Y2Co2Ga3 intermetallic [C2/m] by DFT (r2SCAN) → heat of formation -0.45 eV/atom